First-principles data

With PBE, we obtain for the (0001) surface of Mg3Au [P6_3/mmc] (4.3-Å-thick slab) a surface energy of 0.81 J/m².
Calculations on a nanosheet of HfPtS4 [P2/m] (3L) with optB88-vdW (remark: doubtful: the cells may differ in a second way, such as a distortion that only some of them made, so their differences needn't come from the stated change) yield a hole mass (harmonic mean over directions) of 0.711 m_e.
With r2SCAN+rVV10, we obtain for a neutral Ga vacancy defect in a sheet of GaS (supercell of 36 atoms) (remark: doubtful) a net spin moment of the cell of 1 μB.
With SCAN, we obtain for SiC [P6_3/mmc] a calculated band gap of 0.00 eV. In the lab, SiC (α (hexagonal), P63mc) shows a band gap of 2.9 eV.
With PBEsol, we obtain for a Mg dopant on a Sc site (site 2 of 2) in Sc2Au2SnGe [P-4m2] (1 in every 8 substituted) a substitution energy of 1.33 eV.
Calculations on the (0001) surface of beta-Ge3N4 [P6_3/m] (7.7-Å-thick slab) with PBE yield an electron affinity of 5.18 eV.
With PBEsol+U, we obtain for Li4Co3OF8 [Cm] a largest spin moment on one atom of 2.720 μB.
Calculations on the (001) surface of Pb3SSe2 [Immm] (6.5 Å film) with PBE yield a work function of 4.48 eV.
With PBE, we obtain for a neutral Al vacancy in ZnAl2O4 spinel [Fd-3m] (28-atom cell) a mean outward shift of the defect site's first shell of neighbours of 0.195 Å and a largest shift of a host atom of 0.214 Å.
With MACE-MPA-0 (machine-learned potential), we obtain for PdNi2 [I4/mmm] a lowest optical phonon at the zone centre (negative if imaginary) of 135.3 cm⁻¹.
With HSE06@PBE, we obtain for the (11-20) surface of GaAl2P3 [P3m1] (5.8-Å-thick slab) an electron affinity of 4.85 eV.
With r2SCAN, we obtain for the (0 0 1) surface of HfTiO4 [C2/m] (13.1-Å-thick slab) an electron affinity of 3.39 eV.
With HSE03, we obtain for InAlPAs [P3m1] a calculated band gap of 1.25 eV.
Calculations on the (11-20) surface of NiHg2CdPb2 [R-3m] (7.0-Å-thick slab) with PBE yield a density of states within about 0.2 eV of the Fermi level of 0.474 states/eV per atom.
With r2SCAN, we obtain for a neutral N vacancy defect in VMoN2 [P6_3/mmc] (32-atom supercell, referenced to the pure elements) a formation energy of 2.58 eV.
With r2SCAN+rVV10, we obtain for the (110) surface of L10 PdPt [P4/mmm] (17.5 Å film) a work function of 5.48 eV.
Calculations on O substituting for N (next to 4 Hf and 2 Zr) in Hf3ZrN4 [Pm-3m] (1 in 16) with r2SCAN yield a lattice constant a of 4.534 Å, a mean distance from the doped site to its 6 nearest neighbours of 2.368 Å and a change in volume per atom of 0.224 %.
With optB88-vdW, we obtain for the (11-20) surface of Nb2CN [P-6m2] (6.0-Å-thick slab) a work function of 4.34 eV.
With PBEsol, we obtain for PdNiSi2 [Pmc2_1] a lattice constant a of 3.376 Å, a lattice constant b of 5.839 Å, a lattice constant c of 5.346 Å, a density of 6.974 g/cm³, a mean distance to the nearest neighbour of 2.326 Å and a shortest distance between two atoms of 2.303 Å.
Calculations on HfTaSe3Te [Pm] with r2SCAN+D3(BJ) yield a lattice constant a of 6.337 Å, a lattice constant b of 3.650 Å and a lattice constant c of 12.77 Å.
Calculations on the (11-20) surface of InGa2SbAs2 [P3m1] (6.4 Å film) with MACE-MPA-0+D3(BJ) (machine-learned potential) yield a surface energy of 0.66 J/m².
Calculations on W2TiMoO8 [Cm] with rev-vdW-DF2 yield a density of states within about 0.4 eV of the Fermi level of 0.297 states/eV per atom.
With PBEsol, we obtain for the (0 0 1) surface of Hf3Co2Ge3 [Cmcm] (13.2-Å-thick slab) a density of states within about 0.2 eV of the Fermi level of 0.718 states/eV per atom.
Calculations on the (0 0 1) surface of MnFe2 [Fmmm] (5.9-Å-thick slab) with PET-OMat-S (machine-learned potential) yield a surface energy of 2.50 J/m².
Calculations on a neutral Si vacancy in Si [Ia-3] (32-atom cell) with LDA yield a calculated gap between filled and empty levels of 0.000 eV.
With EAM (force field), we obtain for the (1 1 0) surface of CoAg2Cu [P4mm] (7.7-Å-thick slab) a surface energy of 1.23 J/m².
With PET-MAD-S 1.6 (machine-learned potential), we obtain for orthorhombic MgGeN2 [Pna21] a volume of 11.8 Å³ per atom.
With r2SCAN+rVV10, we obtain for a Br dopant on a Se site in Zr2As3Se [P4mm] (1 in every 4 substituted) (remark: doubtful: it includes the strain energy of another functional's geometry) a substitution energy of 0.75 eV.
Calculations on a neutral Fe vacancy defect in KFe2As2 [I4/mmm] (supercell of 25 atoms) with PBEsol yield a mean outward shift of the defect site's first shell of neighbours of -0.047 Å and a largest shift of a host atom of 0.135 Å.
Calculations on a nanosheet of GaSe with PBEsol yield an ionization potential of 5.85 eV.
With LAK, we obtain for TaMoS4 [P-6m2] a density of states within about 0.4 eV of the Fermi level of 0.315 states/eV per atom.
With AM05, we obtain for the (11-20) surface of GaAlNP [P3m1] (6.9-Å-thick slab) an ionization potential of 5.18 eV.